Relaxed structures from a DFT study of interstitial Cu near the interface of amorphous SiO2 on amorphous InGaZnO4

They can include metastable forms and reference structures, such as a clean host or a free molecule. Learned potentials proposed many of the starting structures, and made any amorphous part.

A periodic cell (CuGa20In20O150Si35Zn20, charge +2, net moment 1 μB), relaxed in r2SCAN:
246
Lattice="11 0 0 0 11 0 0 0 26.3236" pbc="T T T"
O 6.786 4.556 0.001
O 7.576 10.019 0.099
Si 9.243 9.995 0.067
O 4.664 10.417 0.087
O 9.724 0.541 0.25
Cu 0.475 1.17 0.239
O 6.68 1.904 0.386
O 1.474 7.529 0.508
Zn 8.685 2.185 0.606
O 2.009 2.439 0.62
O 4.531 3.69 0.559
Zn 0.392 5.787 0.593
O 1.958 10.762 0.65
Ga 6.235 0.17 0.741
In 5.322 5.827 0.907
O 9.48 6.037 0.952
O 6.562 7.516 1.146
O 9.878 9.066 1.239
Zn 2.955 3.926 2.037
In 8.553 7.518 1.951
Ga 0.889 8.581 2.017
O 9.018 3.2 2.179
O 1.053 4.699 2.161
In 2.108 0.992 2.398
O 6.146 10.733 2.494
O 4.328 5.365 2.678
Ga 10.686 3.561 2.842
O 2.759 8.397 2.797
Zn 4.782 9.279 2.756
O 0.347 1.866 3.08
O 6.011 2.79 3.149
O 10.921 7.38 3.111
O 0.831 10.169 3.106
O 3.635 10.846 3.344
O 3.114 2.547 3.467
Zn 7.884 2.466 3.542
O 8.159 8.487 3.724
Ga 5.605 4.471 3.784
Zn 3.691 6.944 3.777
O 7.067 5.588 3.908
Zn 7.485 10.251 3.915
Zn 0.771 5.838 4.031
In 5.153 1.137 4.07
Ga 2.328 9.746 4.141
O 8.608 0.794 4.256
O 5.169 8.136 4.298
O 10.391 4.421 4.498
In 10.697 0.586 4.658
In 9.96 8.146 4.835
O 2.452 6.076 4.928
Zn 6.854 7.333 4.962
O 1.815 0.555 5.32
Ga 2.656 2.202 5.269
O 6.209 10.792 5.303
O 4.813 4.544 5.443
In 8.431 4.881 5.412
O 7.333 3.083 5.549
O 2.716 8.964 5.709
O 10.688 9.798 5.745
O 4.359 1.868 5.916
O 8.63 6.895 5.876
Zn 5.065 9.253 6.03
O 0.233 6.928 6.073
O 10.185 1.812 6.321
O 1.916 3.561 6.284
Ga 3.222 4.974 6.311
In 8.011 1.216 6.417
Zn 10.927 3.607 6.416
Ga 1.917 7.502 6.539
Ga 5.672 3.469 6.752
O 6.268 7.899 6.974
In 2.044 10.46 7.238
O 9.5 4.721 7.289
O 3.082 6.393 7.444
O 8.269 10.429 7.412
Ga 10.052 6.567 7.516
O 6.192 1.787 7.629
O 6.661 4.87 7.626
Zn 10.128 9.759 7.643
O 4.267 10.116 7.6
Ga 4.56 0.927 7.724
O 4.053 3.89 7.904
Ga 7.575 8.801 7.918
O 2.775 1.278 8.1
O 1.57 8.586 8.141
O 9.274 8.072 8.276
Zn 10.408 1.613 8.398
Zn 5.702 6.583 8.4
O 8.541 2.191 8.464
Ga 2.436 3.026 8.473
O 0.382 10.963 8.46
Ga 7.999 4 8.624
O 0.59 3.226 8.743
O 0.426 6.099 8.752
Ga 6.844 1.456 9.447
In 2.31 6.958 9.41
O 4.371 7.625 9.505
O 6.889 9.11 9.611
O 5.044 0.707 9.701
Ga 10.809 4.649 9.678
In 4.797 9.594 9.809
O 6.656 3.288 9.933
Zn 4.871 4.101 9.871
O 8.973 4.925 9.912
Zn 0.947 9.666 10.013
O 3.158 3.016 10.25
O 6.286 6.085 10.408
O 3.503 5.541 10.577
O 2.858 10.125 10.752
O 10.323 10.374 10.834
O 7.68 0.696 10.889
In 3.153 1.124 11.03
In 8.391 9.624 10.957
O 1.393 8.01 11.073
Ga 7.943 5.857 11.207
O 0.56 4.98 11.33
Ga 4.787 6.727 11.327
O 9.782 2.546 11.401
Zn 2.384 4.261 11.54
O 8.956 7.328 11.655
Ga 10.584 0.924 11.835
In 7.756 2.657 11.85
O 1.283 1.63 11.976
O 4.783 8.514 12.032
In 0.15 6.924 12.35
O 5.707 2.526 12.365
Zn 10.577 3.859 12.617
O 7.613 4.659 12.573
In 2.704 8.94 12.746
O 7.588 9.484 12.873
O 3.606 1.123 13.095
O 4.577 5.737 13.077
O 9.922 0.074 13.399
O 2.195 6.878 13.379
O 2.468 4.179 13.467
Ga 5.761 9.204 13.542
Si 5.116 1.545 13.555
O 10.216 5.526 13.627
Zn 8.513 7.888 13.575
O 5.938 0.146 13.668
O 10.409 8.411 13.679
O 1.367 10.185 13.744
Zn 7.916 0.207 13.789
In 5.977 4.257 13.901
Si 3.122 5.638 13.901
In 1.893 2.055 14.012
O 8.214 2.119 14.011
O 10.851 2.708 14.139
Si 10.833 9.906 14.136
O 6.618 7.745 14.4
O 4.074 9.233 14.502
O 5.123 2.564 14.787
Si 9.461 2.575 14.977
Si 9.751 5.48 15.178
O 8.644 6.675 15.402
O 9.08 4.055 15.527
O 3.422 5.668 15.488
O 6.36 5.302 15.561
Si 6.989 6.744 15.637
O 10.356 10.048 15.696
O 2.096 2.047 15.989
O 0.039 5.716 16.105
Si 4.039 9.708 16.075
O 9.72 1.572 16.212
O 5.366 10.609 16.274
O 7.883 10.797 16.433
O 2.726 10.538 16.492
Si 9.491 0.03 16.642
Si 3.575 5.139 17.02
Si 2.456 1.016 17.146
O 4.369 3.754 17.068
O 6.641 7.425 17.056
O 4.202 8.47 17.084
Si 6.502 0.207 17.232
O 6.298 1.805 17.387
O 2.072 4.987 17.633
Si 0.561 5.562 17.614
Si 4.946 2.54 17.935
Si 5.241 7.521 17.876
O 3.778 1.423 18.012
O 4.439 6.129 17.978
O 1.254 0.938 18.228
O 0.542 7.06 18.242
O 9.895 10.791 18.178
O 10.551 4.619 18.474
O 6.478 10.554 18.718
Si 10.889 0.749 19.037
O 10.056 2.122 19.252
O 5.699 8.111 19.327
O 5.338 3.106 19.415
O 2.566 8.212 19.558
Si 10.3 3.633 19.727
Si 1.136 7.456 19.675
Si 5.85 9.641 19.886
O 4.33 10.039 20.314
O 3.084 4.011 20.422
O 0.209 0.093 20.474
O 1.37 6.1 20.516
O 0.138 8.445 20.482
Si 4.668 3.872 20.647
O 0.598 3.597 20.678
O 9.059 4.141 20.68
O 5.211 5.393 20.842
Si 3.298 8.912 20.827
Si 1.748 4.637 21.043
Si 0.569 9.774 21.314
O 6.698 9.789 21.257
O 4.018 7.732 21.702
O 2.145 9.653 21.693
O 4.928 3.048 22.02
Si 4.978 6.475 22.014
Si 8.774 3.963 22.254
O 6.459 6.995 22.371
O 7.512 3.015 22.545
O 1.877 4.795 22.651
O 10.782 9.843 22.715
O 8.891 8.003 22.833
Si 6.687 10.362 22.785
O 6.03 0.839 22.882
Si 6.061 2.437 22.981
O 10.119 3.427 22.991
O 8.478 5.384 23.058
Si 7.809 6.877 23.195
O 8.261 10.552 23.182
O 4.337 5.674 23.308
Si 9.404 9.441 23.4
Si 2.869 5.212 23.829
O 5.954 9.382 23.833
O 5.712 2.9 24.509
Si 10.53 3.486 24.546
O 2.284 6.482 24.661
O 0.723 2.365 24.803
O 2.925 3.855 24.761
O 7.506 6.932 24.809
O 3.053 1.048 24.974
O 9.699 9.334 24.995
O 2.766 9.191 25.111
O 10.884 4.951 25.155
Si 2.317 2.481 25.319
O 9.136 3.166 25.35
In 8.624 5.273 25.599
In 6.13 8.447 25.599
Si 2.681 7.66 25.699
Si 3.134 10.62 25.82
Si 5.86 3.211 26.082
O 4.23 7.325 26.178

A periodic cell (CuGa20In20O150Si35Zn20, charge +2, net moment 1 μB), relaxed in r2SCAN:
246
Lattice="11 0 0 0 11 0 0 0 26.3236" pbc="T T T"
O 6.862 4.484 0.057
Si 9.303 10.055 0.101
O 4.68 10.247 0.053
O 7.606 9.962 0.185
O 9.749 0.528 0.449
O 6.61 1.866 0.367
O 4.564 3.824 0.402
Zn 0.451 5.782 0.395
O 2.165 2.231 0.48
Zn 8.787 2.107 0.552
O 1.589 7.394 0.58
Ga 6.214 0.116 0.689
O 2.048 10.327 0.771
Cu 2.782 3.925 0.913
In 5.5 5.808 1.007
O 9.599 5.951 0.961
O 6.758 7.442 1.146
O 10.02 9.013 1.161
O 1.206 4.521 1.884
In 8.731 7.51 1.933
Ga 0.936 8.716 1.89
O 9.024 3.239 2.104
In 1.867 0.949 2.151
O 6.018 10.79 2.473
Ga 10.687 3.604 2.747
Zn 4.588 9.406 2.71
O 4.413 5.453 2.754
O 2.715 8.475 2.875
O 5.999 2.852 3.132
O 10.907 7.477 3.106
O 0.407 1.986 3.195
O 0.718 10.23 3.153
Zn 2.739 4.41 3.315
O 3.474 10.987 3.316
Zn 7.87 2.469 3.416
O 3.062 2.568 3.543
O 8.146 8.555 3.664
Ga 5.675 4.51 3.847
Zn 7.397 10.303 3.819
O 7.098 5.659 3.922
Zn 3.684 7.08 3.862
In 5.053 1.216 4.014
O 8.561 0.835 4.209
Ga 2.23 9.878 4.187
Zn 0.579 6.059 4.255
O 5.158 8.26 4.293
O 10.406 4.496 4.398
In 10.643 0.658 4.643
O 2.457 5.772 4.655
In 9.92 8.319 4.791
Zn 6.869 7.418 4.913
Ga 2.597 2.152 5.302
O 6.197 10.903 5.269
O 1.739 0.539 5.413
In 8.459 4.915 5.378
O 7.291 3.168 5.536
O 4.798 4.587 5.47
O 2.643 8.996 5.71
O 8.693 6.946 5.831
O 10.574 9.908 5.813
O 4.311 1.87 5.935
O 0.268 7.036 6.031
Zn 5.09 9.339 6.011
In 7.936 1.258 6.349
O 10.115 1.875 6.303
O 1.885 3.56 6.292
Ga 3.185 4.969 6.341
Zn 10.92 3.626 6.438
Ga 1.828 7.694 6.702
Ga 5.672 3.534 6.776
O 6.288 7.946 6.939
O 9.52 4.785 7.248
O 2.983 6.454 7.346
In 2.026 10.548 7.308
Ga 10.005 6.642 7.454
O 8.158 10.555 7.527
O 6.171 1.861 7.621
O 4.248 10.147 7.576
Ga 4.564 0.957 7.718
O 6.654 4.929 7.658
Zn 10.039 9.915 7.705
O 4.011 3.971 7.915
Ga 7.548 8.86 7.926
O 2.79 1.322 8.168
O 9.265 8.156 8.232
O 1.583 8.69 8.264
Zn 10.37 1.692 8.409
O 8.522 2.249 8.448
Zn 5.752 6.626 8.422
O 0.352 0.054 8.497
Ga 2.433 3.068 8.517
O 0.585 3.298 8.737
Ga 7.964 4.029 8.655
O 0.407 6.194 8.708
Ga 6.872 1.453 9.415
In 2.317 6.96 9.448
O 4.367 7.618 9.464
Ga 10.798 4.74 9.641
O 6.871 9.042 9.638
O 5.071 0.696 9.673
In 4.791 9.591 9.81
O 6.654 3.287 9.939
Zn 4.888 4.116 9.93
O 8.965 4.978 9.89
Zn 0.943 9.682 10.067
O 3.178 3.038 10.278
O 6.269 6.064 10.437
O 3.481 5.559 10.598
O 2.867 10.131 10.752
O 10.309 10.352 10.85
O 7.689 0.671 10.853
In 3.165 1.132 11.029
In 8.373 9.608 10.982
O 1.405 8.008 11.101
Ga 7.933 5.844 11.24
O 0.548 4.999 11.303
O 9.756 2.529 11.393
Ga 4.784 6.715 11.364
Zn 2.361 4.261 11.558
O 8.947 7.319 11.667
Ga 10.57 0.917 11.839
In 7.73 2.606 11.866
O 1.274 1.627 11.953
O 4.78 8.503 12.027
O 5.682 2.487 12.338
In 0.159 6.918 12.373
Zn 10.552 3.849 12.587
O 7.609 4.62 12.577
In 2.709 8.937 12.771
O 7.595 9.474 12.903
O 3.59 1.098 13.095
O 4.577 5.708 13.079
O 9.914 0.066 13.405
O 2.202 6.866 13.391
O 2.453 4.169 13.476
Si 5.104 1.526 13.551
O 10.213 5.505 13.615
Zn 8.521 7.874 13.591
Ga 5.765 9.185 13.551
O 5.925 0.123 13.656
O 10.418 8.403 13.685
O 1.363 10.191 13.739
Zn 7.901 0.182 13.864
In 5.973 4.212 13.923
Si 3.124 5.621 13.911
In 1.879 2.029 14.008
O 8.202 2.099 14.025
O 10.838 2.691 14.114
Si 10.832 9.903 14.139
O 6.613 7.706 14.387
O 4.078 9.19 14.51
O 5.118 2.527 14.79
Si 9.463 2.556 14.977
Si 9.761 5.46 15.173
O 8.653 6.656 15.393
O 9.091 4.037 15.527
O 3.444 5.653 15.49
O 6.376 5.272 15.568
Si 6.995 6.717 15.632
O 10.358 10.032 15.698
O 2.067 2.002 15.983
O 0.061 5.7 16.081
Si 4.045 9.668 16.086
O 9.725 1.55 16.208
O 5.375 10.567 16.268
O 7.884 10.778 16.429
O 2.728 10.496 16.481
Si 9.495 0.01 16.651
O 4.367 3.715 17.049
Si 3.595 5.11 17.018
O 6.652 7.412 17.044
Si 2.446 0.973 17.136
O 4.21 8.435 17.102
Si 6.498 0.168 17.241
O 6.295 1.765 17.398
O 2.091 4.971 17.622
Si 0.576 5.529 17.594
Si 4.936 2.503 17.925
Si 5.261 7.484 17.881
O 3.771 1.384 17.993
O 4.474 6.084 17.976
O 1.253 0.88 18.221
O 0.534 7.014 18.244
O 9.891 10.753 18.183
O 10.578 4.552 18.421
O 6.461 10.503 18.72
Si 10.893 0.704 19.044
O 10.059 2.077 19.236
O 5.726 8.052 19.334
O 5.302 3.076 19.405
O 2.567 8.103 19.582
Si 10.317 3.591 19.691
Si 1.104 7.409 19.687
Si 5.851 9.582 19.897
O 4.324 9.94 20.328
O 3.082 4.087 20.43
O 0.118 8.441 20.447
O 0.228 0.069 20.485
O 0.614 3.542 20.648
Si 4.655 3.845 20.645
O 9.068 4.135 20.6
O 1.257 6.069 20.571
Si 3.296 8.811 20.849
O 5.282 5.326 20.882
Si 1.713 4.617 21.068
Si 0.573 9.738 21.316
O 6.699 9.743 21.262
O 3.994 7.623 21.736
O 2.146 9.575 21.694
O 4.858 2.964 21.995
Si 4.97 6.379 22.065
Si 8.749 3.946 22.167
O 7.456 3.018 22.395
O 6.411 6.956 22.482
O 1.835 4.742 22.683
O 10.8 9.789 22.719
Si 6.722 10.342 22.781
O 6.031 0.806 22.868
Si 6.054 2.406 22.915
O 10.057 3.346 22.907
O 8.857 8.013 22.85
O 8.492 5.369 22.959
O 8.301 10.587 23.109
Si 7.824 6.838 23.202
O 4.31 5.513 23.315
Si 9.403 9.451 23.402
Si 2.899 4.918 23.861
O 6.06 9.364 23.872
O 5.779 2.92 24.444
Si 10.47 3.329 24.464
O 2.918 3.442 24.607
O 0.612 2.191 24.662
O 7.583 6.84 24.828
O 2.854 0.649 24.904
O 2.414 6.052 24.955
O 9.662 9.389 24.995
O 10.857 4.799 25.089
O 2.821 8.887 25.067
Si 2.145 2.099 25.153
O 9.046 3.091 25.254
In 8.683 5.191 25.616
In 6.253 8.398 25.626
Si 2.803 7.418 25.776
Si 3.096 10.309 25.836
Si 5.912 3.195 26.012
O 4.364 7.219 26.253

A periodic cell (CuGa20In20O150Si35Zn20, charge +2, net moment 1 μB), relaxed in r2SCAN:
246
Lattice="11 0 0 0 11 0 0 0 26.3236" pbc="T T T"
O 6.849 4.624 0.021
Si 8.999 10.02 0.005
O 4.615 10.423 0.047
O 9.491 0.573 0.109
O 6.63 1.969 0.406
O 4.582 3.851 0.498
O 1.506 7.556 0.501
O 1.93 10.777 0.537
Ga 6.151 0.235 0.7
Zn 8.653 2.238 0.653
O 2.291 2.537 0.748
Zn 0.364 5.816 0.698
In 5.294 5.87 0.887
O 9.451 6.124 0.979
O 6.406 7.631 1.182
O 9.491 9.197 1.279
In 8.396 7.559 1.931
Zn 2.997 3.944 2.05
Ga 1.176 8.494 2.118
O 9.037 3.221 2.225
O 1.05 4.712 2.219
In 2.089 1.048 2.287
O 6.189 10.744 2.447
O 4.353 5.384 2.699
Zn 4.875 9.252 2.718
O 2.939 8.398 2.82
Ga 10.711 3.545 2.881
O 0.934 10.145 3.044
O 0.068 7.381 3.106
O 0.39 1.869 3.154
O 6.038 2.802 3.151
O 3.664 10.893 3.234
O 3.138 2.551 3.489
Zn 7.9 2.456 3.563
Ga 5.632 4.482 3.781
O 8.168 8.465 3.774
O 7.093 5.599 3.932
Zn 3.795 6.943 3.861
Zn 7.523 10.256 3.875
In 5.152 1.151 4.04
Zn 0.826 5.802 4.062
Ga 2.418 9.855 4.159
O 8.641 0.789 4.257
O 5.244 8.165 4.33
O 10.423 4.407 4.542
In 10.723 0.572 4.667
In 10.015 8.116 4.781
O 2.508 6.072 4.955
Zn 6.907 7.334 5.013
O 1.865 0.521 5.327
Ga 2.674 2.196 5.255
O 6.246 10.823 5.274
O 4.844 4.529 5.449
In 8.463 4.868 5.415
O 7.361 3.072 5.564
O 2.76 8.966 5.687
O 10.708 9.775 5.711
O 4.372 1.847 5.924
O 8.701 6.877 5.891
Zn 5.132 9.279 6.031
O 0.282 6.921 6.058
O 10.205 1.782 6.34
O 1.941 3.538 6.313
Ga 3.26 4.952 6.334
In 8.017 1.187 6.407
Zn 10.941 3.581 6.437
Ga 1.975 7.488 6.509
Ga 5.707 3.454 6.747
O 6.31 7.893 6.992
In 2.086 10.437 7.248
O 9.514 4.703 7.308
O 8.294 10.416 7.423
O 3.138 6.389 7.45
Ga 10.079 6.563 7.489
O 6.214 1.777 7.636
O 6.673 4.859 7.639
Zn 10.157 9.736 7.605
O 4.309 10.112 7.601
Ga 4.577 0.93 7.724
O 4.075 3.868 7.907
Ga 7.615 8.786 7.944
O 2.793 1.253 8.138
O 1.601 8.565 8.117
O 9.315 8.062 8.288
Zn 10.416 1.582 8.403
Zn 5.699 6.578 8.392
O 8.554 2.176 8.482
Ga 2.442 3.012 8.459
O 0.402 10.935 8.45
Ga 8.02 3.992 8.624
O 0.451 6.078 8.732
O 0.595 3.204 8.751
In 2.321 6.954 9.399
Ga 6.866 1.451 9.453
O 4.383 7.63 9.511
O 6.912 9.107 9.627
O 5.064 0.704 9.712
Ga 10.818 4.643 9.668
In 4.818 9.596 9.812
O 6.667 3.281 9.946
Zn 4.881 4.099 9.857
O 8.983 4.919 9.921
Zn 0.946 9.659 10.002
O 3.164 3.018 10.245
O 6.29 6.08 10.409
O 3.51 5.541 10.571
O 2.863 10.118 10.746
O 10.325 10.382 10.825
O 7.685 0.699 10.917
In 3.141 1.12 10.999
In 8.404 9.621 10.976
O 1.388 8.01 11.059
Ga 7.949 5.862 11.199
O 0.563 4.984 11.324
Ga 4.79 6.73 11.319
O 9.793 2.554 11.403
Zn 2.389 4.262 11.53
O 8.958 7.332 11.659
Ga 10.583 0.927 11.829
In 7.772 2.672 11.849
O 1.283 1.627 11.968
O 4.786 8.513 12.032
In 0.149 6.924 12.342
O 5.715 2.549 12.388
Zn 10.594 3.865 12.618
O 7.622 4.671 12.575
In 2.699 8.943 12.732
O 7.587 9.476 12.888
O 3.604 1.125 13.072
O 4.571 5.738 13.075
O 9.92 0.074 13.39
O 2.191 6.879 13.367
Si 5.107 1.534 13.544
O 2.462 4.177 13.459
Ga 5.754 9.197 13.545
O 10.228 5.528 13.634
Zn 8.514 7.881 13.585
O 5.933 0.145 13.655
O 10.411 8.413 13.674
O 1.365 10.192 13.741
Zn 7.914 0.207 13.78
In 5.98 4.278 13.884
Si 3.112 5.638 13.893
In 1.887 2.044 14.001
O 8.208 2.117 14.005
O 10.847 2.705 14.139
Si 10.831 9.909 14.131
O 6.603 7.735 14.402
O 4.058 9.235 14.493
O 5.113 2.573 14.766
Si 9.455 2.573 14.973
Si 9.746 5.476 15.18
O 8.635 6.672 15.393
O 9.067 4.053 15.516
O 3.403 5.672 15.482
O 6.355 5.292 15.563
Si 6.98 6.737 15.638
O 10.346 10.051 15.688
O 2.101 2.034 15.977
O 0.017 5.704 16.128
Si 4.021 9.706 16.067
O 9.707 1.573 16.21
O 5.346 10.616 16.244
O 7.868 10.797 16.415
O 2.712 10.53 16.505
Si 9.477 0.029 16.634
O 4.353 3.75 17.042
Si 3.557 5.135 17.011
O 6.633 7.412 17.059
O 4.198 8.466 17.071
Si 6.482 0.209 17.205
Si 2.441 1.013 17.151
O 6.279 1.808 17.351
O 2.058 4.973 17.631
Si 0.545 5.543 17.635
Si 4.936 2.545 17.92
Si 5.228 7.515 17.871
O 3.764 1.43 18.014
O 4.423 6.124 17.968
O 1.229 0.947 18.224
O 9.876 10.786 18.17
O 0.527 7.042 18.262
O 10.546 4.592 18.503
O 6.438 10.557 18.687
Si 10.868 0.733 19.041
O 10.027 2.1 19.284
O 5.68 8.114 19.318
O 5.356 3.125 19.383
O 2.553 8.191 19.579
Si 1.131 7.42 19.696
Si 10.309 3.606 19.761
Si 5.822 9.649 19.865
O 4.303 10.034 20.309
O 3.101 3.95 20.43
O 0.195 0.044 20.462
O 1.384 6.042 20.493
O 0.134 8.391 20.527
Si 4.692 3.874 20.631
O 0.63 3.529 20.675
O 9.124 4.146 20.767
O 5.171 5.415 20.816
Si 3.286 8.903 20.842
Si 1.765 4.585 21.038
O 6.689 9.826 21.215
Si 0.553 9.743 21.33
O 4.019 7.735 21.72
O 2.13 9.639 21.71
O 5.02 3.071 21.995
Si 4.958 6.46 22.024
Si 8.85 3.948 22.342
O 6.457 6.932 22.38
O 7.598 2.975 22.588
O 1.867 4.767 22.639
O 10.757 9.832 22.73
O 8.881 7.974 22.828
Si 6.648 10.362 22.755
O 6.032 0.854 22.904
Si 6.116 2.452 22.989
O 10.196 3.425 23.095
O 8.502 5.37 23.148
Si 7.795 6.862 23.226
O 8.222 10.517 23.169
O 4.306 5.654 23.309
Si 9.37 9.418 23.398
O 5.857 9.358 23.727
Si 2.831 5.198 23.832
O 5.755 2.969 24.495
O 2.227 6.504 24.603
Si 10.545 3.459 24.676
O 2.846 3.864 24.786
O 7.476 6.98 24.832
O 3.038 1.089 24.955
O 0.691 2.302 25.043
O 2.744 9.204 25.025
O 9.636 9.331 25.004
O 10.925 4.925 25.268
O 9.102 3.205 25.392
Si 2.317 2.497 25.452
In 6.014 8.481 25.531
In 8.664 5.326 25.607
Si 2.656 7.674 25.627
Si 3.123 10.634 25.731
Si 5.904 3.305 26.062
O 4.201 7.329 26.086
Cu 0.323 0.548 26.205
O 7.356 10.081 26.2

A periodic cell (CuGa20In20O150Si35Zn20, charge +3), relaxed in r2SCAN:
246
Lattice="11 0 0 0 11 0 0 0 26.3236" pbc="T T T"
O 6.857 4.481 0.053
Si 9.306 10.062 0.107
O 4.67 10.241 0.083
O 7.609 9.961 0.19
O 6.611 1.866 0.376
O 4.564 3.823 0.41
Zn 0.448 5.781 0.389
O 9.748 0.529 0.488
Zn 8.788 2.11 0.549
O 2.143 2.228 0.487
O 1.589 7.39 0.582
Ga 6.217 0.115 0.692
O 2.036 10.316 0.78
Cu 2.771 3.937 0.897
In 5.492 5.808 0.993
O 9.595 5.951 0.957
O 6.742 7.448 1.153
O 10.023 9.009 1.16
O 1.201 4.53 1.895
In 8.721 7.512 1.918
Ga 0.936 8.719 1.878
O 9.041 3.241 2.108
In 1.861 0.947 2.15
O 6.02 10.799 2.482
Zn 4.587 9.412 2.691
Ga 10.7 3.603 2.754
O 4.442 5.469 2.768
O 2.723 8.474 2.878
O 10.918 7.474 3.103
O 0.432 1.996 3.227
O 6.016 2.856 3.151
O 0.717 10.226 3.167
Zn 2.771 4.418 3.277
O 3.471 10.993 3.321
Zn 7.882 2.461 3.401
O 3.087 2.578 3.557
O 8.152 8.555 3.664
Zn 7.403 10.305 3.81
Ga 5.692 4.518 3.852
O 7.115 5.665 3.936
Zn 3.701 7.082 3.858
In 5.051 1.222 4.016
O 8.569 0.838 4.214
Zn 0.598 6.059 4.239
Ga 2.238 9.87 4.181
O 5.164 8.276 4.298
O 10.423 4.491 4.421
In 10.649 0.653 4.647
O 2.472 5.761 4.652
In 9.932 8.317 4.777
Zn 6.876 7.428 4.904
Ga 2.597 2.157 5.297
O 6.216 10.918 5.279
O 1.735 0.548 5.433
In 8.47 4.92 5.383
O 4.814 4.586 5.477
O 7.302 3.175 5.565
O 2.647 9.011 5.72
O 8.706 6.952 5.846
O 10.545 9.911 5.821
O 4.303 1.857 5.955
O 0.278 7.037 6.028
Zn 5.101 9.35 6.006
In 7.924 1.243 6.337
O 10.114 1.875 6.316
O 1.899 3.55 6.333
Ga 3.196 4.973 6.33
Zn 10.922 3.636 6.4
Ga 1.836 7.697 6.694
Ga 5.691 3.539 6.778
O 6.296 7.956 6.944
O 9.524 4.783 7.266
O 2.989 6.454 7.344
In 2.045 10.555 7.31
Ga 10.004 6.654 7.446
O 6.183 1.869 7.635
O 4.266 10.151 7.584
O 8.145 10.583 7.587
Ga 4.578 0.964 7.722
O 6.655 4.931 7.687
Zn 10.033 9.926 7.705
O 4.029 3.975 7.921
Ga 7.553 8.866 7.933
O 2.81 1.306 8.243
O 9.27 8.166 8.25
O 1.594 8.695 8.264
Zn 10.388 1.703 8.381
Zn 5.749 6.631 8.404
O 0.359 0.054 8.506
O 8.537 2.247 8.481
Ga 2.439 3.076 8.497
Ga 7.982 4.03 8.654
O 0.403 6.207 8.713
O 0.595 3.293 8.759
Ga 6.907 1.441 9.416
In 2.315 6.961 9.435
O 4.371 7.618 9.464
Ga 10.8 4.744 9.629
O 5.109 0.687 9.691
O 6.875 9.027 9.652
In 4.797 9.59 9.793
Zn 4.901 4.131 9.89
O 8.967 4.973 9.911
O 6.668 3.273 9.962
Zn 0.943 9.671 10.038
O 3.195 3.054 10.275
O 6.255 6.048 10.439
O 3.465 5.574 10.593
O 2.865 10.12 10.739
O 10.311 10.333 10.841
O 7.715 0.672 10.896
In 3.152 1.128 10.957
In 8.388 9.559 10.977
O 1.395 8.016 11.099
Ga 7.924 5.857 11.229
O 0.541 5 11.304
Ga 4.773 6.722 11.348
O 9.777 2.53 11.398
Zn 2.365 4.267 11.541
O 8.925 7.338 11.674
Ga 10.572 0.902 11.816
O 1.275 1.608 11.931
In 7.756 2.65 11.854
O 4.775 8.502 12.032
O 5.715 2.506 12.382
In 0.167 6.915 12.374
Zn 10.582 3.849 12.592
O 7.615 4.646 12.586
In 2.702 8.947 12.755
O 7.589 9.469 12.917
O 3.6 1.081 13.041
O 4.562 5.705 13.071
O 9.9 0.059 13.384
O 2.194 6.87 13.39
Si 5.092 1.505 13.539
O 2.434 4.166 13.464
O 10.22 5.502 13.613
Zn 8.516 7.868 13.612
Ga 5.746 9.169 13.559
O 5.929 0.118 13.667
O 10.406 8.404 13.677
O 1.349 10.201 13.734
Zn 7.905 0.197 13.804
In 5.96 4.239 13.893
Si 3.108 5.616 13.906
In 1.883 2.009 13.969
O 8.196 2.099 14.018
O 10.837 2.677 14.108
Si 10.819 9.903 14.138
O 6.61 7.682 14.37
O 4.068 9.195 14.511
O 5.072 2.543 14.759
Si 9.459 2.549 14.976
Si 9.767 5.454 15.172
O 8.649 6.65 15.38
O 9.088 4.033 15.514
O 3.443 5.639 15.482
O 6.379 5.254 15.56
Si 6.993 6.704 15.633
O 10.337 10.031 15.688
O 2.122 1.994 15.942
O 0.057 5.697 16.084
Si 4.035 9.662 16.094
O 9.718 1.543 16.201
O 5.362 10.565 16.27
O 7.871 10.773 16.438
O 2.715 10.489 16.488
Si 9.479 0.005 16.655
O 4.377 3.708 17.036
Si 3.587 5.099 17.014
O 6.639 7.401 17.034
Si 2.445 0.972 17.13
O 4.2 8.422 17.098
Si 6.487 0.162 17.249
O 6.279 1.762 17.388
O 2.084 4.948 17.61
Si 0.572 5.52 17.601
Si 4.932 2.505 17.936
Si 5.25 7.475 17.885
O 3.758 1.39 17.995
O 4.467 6.073 17.969
O 1.219 0.927 18.172
O 0.542 7.006 18.244
O 9.889 10.75 18.181
O 10.57 4.544 18.419
O 6.445 10.503 18.726
Si 10.885 0.714 19.037
O 10.039 2.076 19.24
O 5.725 8.048 19.329
O 5.296 3.081 19.408
O 2.567 8.086 19.593
Si 10.306 3.591 19.698
Si 1.099 7.403 19.694
Si 5.843 9.576 19.906
O 4.314 9.929 20.329
O 3.076 4.093 20.42
O 0.113 8.444 20.44
O 0.267 0.071 20.458
O 0.61 3.532 20.644
O 9.062 4.141 20.605
O 1.236 6.06 20.577
Si 4.646 3.851 20.651
O 5.278 5.33 20.886
Si 3.291 8.8 20.861
Si 1.705 4.61 21.07
Si 0.573 9.74 21.309
O 6.691 9.734 21.267
O 3.995 7.62 21.748
O 2.139 9.563 21.703
O 4.844 2.968 21.997
Si 4.971 6.376 22.078
Si 8.741 3.95 22.173
O 7.442 3.031 22.398
O 6.411 6.955 22.491
O 1.836 4.728 22.683
O 10.782 9.816 22.698
Si 6.709 10.344 22.784
O 6.019 0.808 22.852
Si 6.043 2.407 22.913
O 10.049 3.342 22.905
O 8.857 8.022 22.862
O 8.496 5.373 22.973
O 8.285 10.593 23.118
Si 7.827 6.844 23.21
O 4.309 5.506 23.323
Si 9.399 9.467 23.402
Si 2.894 4.913 23.864
O 6.041 9.374 23.88
O 5.768 2.907 24.447
Si 10.466 3.322 24.461
O 2.911 3.441 24.62
O 0.607 2.182 24.658
O 7.584 6.847 24.837
O 2.853 0.648 24.921
O 2.403 6.053 24.949
O 9.676 9.419 24.994
O 10.853 4.791 25.09
O 2.816 8.888 25.07
Si 2.136 2.096 25.159
O 9.04 3.086 25.251
In 8.683 5.188 25.609
In 6.247 8.399 25.625
Si 2.798 7.414 25.771
Si 3.091 10.304 25.846
Si 5.909 3.189 26.012
O 4.36 7.216 26.243
